hexagonal LaAcCl4F2 (space group P-6m2) by r2SCAN+rVV10 => calculated density 4.57 g/cc, energy above the convex hull of competing phases 54 meV per atom, cohesive energy (E_coh) 5.31 eV/atom
TiMo2C (space group I4/mmm), wavelength: 450, thickness: 10 by PBE, for the best-conducting or the mean polarisation => lowest plasmon resonance energy (max-conductivity or avg. polarization) 21.86 eV
tetragonal Hg2(CN)Cl (space group P4mm) by r2SCAN => optical dielectric constant 3.92
tetragonal NaTl3Se4 (space group I422) by r2SCAN+rVV10 => theoretical bandgap 1.15 eV
orthorhombic Na2TeO4 (space group Pbam) by r2SCAN => heat of formation -1.55 eV/atom [measured: Na2TeO4 (phase not stated): formation enthalpy = -1309 kJ/mol, or -1.938 eV/atom]
α-ZrNBr by r2SCAN+D4 => total magnetic moment per atom 0.00 μB/atom
cubic RbCaIrH6 (space group F-43m) by r2SCAN => calculated density 4.65 g/cc, energy above the convex hull of competing phases 40 meV per atom, cohesive energy (E_coh) 3.20 eV/atom
monoclinic AlSb2S4Cl (space group C2/m) by HSE06 => theoretical minimum vertical gap between the valence and conduction bands 2.13 eV, theoretical band gap with SOC 1.99 eV
triclinic Y2AsO3F3 (space group P-1) by r2SCAN+D4 => ε_s 7.7
hexagonal Mg2InB2 (space group P63/mmc) by r2SCAN, for the best-conducting or the mean polarisation => lowest plasmon resonance energy (max-conductivity or avg. polarization) 4.93 eV
tetragonal NaTa4O6 (space group P4/mmm) by r2SCAN+rVV10 => calculated density 10.18 g/cc, energy above the convex hull of competing phases 69 meV per atom, cohesive energy (E_coh) 7.20 eV/atom, DOS(E_F) 0.18 per eV per atom
orthorhombic WTe2Br (space group Pmmn) by r2SCAN+rVV10 => heat of formation -0.06 eV/atom
hexagonal Sc2NS (space group P63/mmc) by r2SCAN+rVV10 => heat of formation -2.18 eV/atom
o-LiMnO2 by r2SCAN+U => calculated density 4.23 g/cc, energy above the convex hull of competing phases 10 meV per atom [measured: density = 4.2 g/cm³ (orthorhombic)]
SrLa2Cd2H2 (space group I4/mmm), wavelength: 633, thickness: 10 by r2SCAN, for the best-conducting or the mean polarisation => lowest plasmon resonance energy (max-conductivity or avg. polarization) 8.16 eV
rhombohedral LuCo(BO3)2 (space group R-3) by r2SCAN => calculated density 6.17 g/cc, energy above the convex hull of competing phases 51 meV per atom, cohesive energy (E_coh) 6.44 eV/atom
hexagonal PuCl3 (space group P63/m) by r2SCAN => largest local moment 4.79 Bohr magnetons, saturation magnetization 0.57 T, min(E_non-FM) − E_FM 1 meV per magnetic atom
Th2Au (space group I4/mcm) by r2SCAN => intrinsic resistivity at 300 K 63.0 μΩ-cm
monoclinic InTiTaO6 (space group Pc) by perturbation theory (r2SCAN) => high-frequency dielectric constant used as input to AMSET 5.0
rhombohedral SrZnGaP2 (space group R-3m) by r2SCAN => calculated density 4.40 g/cc, energy above the convex hull of competing phases 14 meV per atom
anti-Ruddlesden-Popper Sr4Sb2O by r2SCAN, of the electrons alone, at long wavelengths => Δn 0.093, optical index n 2.680
trigonal Zn8BN (space group P3m1) by r2SCAN => planar-surface α_s 30 %, −Re(ε)/Im(ε) at a wavelength of 532 nm 0.17, reflectance at 532 nm 62 %, light transmittance τ_v of a layer of thickness 10 nm under daylight illumination 25 %, ΔR between polarizations at 532 nm 9 points, plasma frequency anisotropy ω_p,mid/ω_p,max along the principal axes 1
MgAl2P2 (space group P63/mmc) by r2SCAN+rVV10 => theoretical bandgap 0.00 eV
monoclinic Sc2(CN2)3 (space group C2/m) by r2SCAN+D4 => ε_s 10.9
Ba2AsBr (space group R-3m) by HSE06 => theoretical minimum vertical gap between the valence and conduction bands 1.74 eV
orthorhombic K4CaZnO4 (space group I222) by r2SCAN => cell volume per atom 18.1 Å³/atom
BaMg(CO3)2 (space group R-3c) by r2SCAN => G 29 GPa, Young's modulus E 76 GPa
rhombohedral CaMnO3 (space group R-3c) by r2SCAN => total magnetic moment per atom 0.00 μB/atom
orthorhombic Cs3AsO4 (space group Pnma) by r2SCAN+rVV10 => heat of formation -1.92 eV/atom [measured: Cs3AsO4 (phase not stated): formation enthalpy = -1668.5 kJ/mol (298.15 K)]
InGeTe3 (space group R-3) by HSE06 => theoretical bandgap 1.27 eV
monoclinic Mg4H7F (space group Cm) by HSE06 => theoretical bandgap 5.77 eV
trigonal Lu2CdO2Br4 (space group P-3m1) by r2SCAN => maximum zone-center phonon frequency without the nonanalytic correction 544 cm-1, Raman shift of the strongest line from 120 to 400 cm⁻¹ 150 cm-1, Raman scattering efficiency of the strongest peak in the 120–400 cm⁻¹ range 207.8 10⁻⁹ per cm and steradian, differential Raman cross-section per unit volume summed over all non-LO lines between 120 and 400 cm⁻¹ 234.8 10⁻⁹ per cm and steradian, Raman area ratio A_peak/A_total (strongest peak within 120–400 cm⁻¹ over full spectrum) 41 %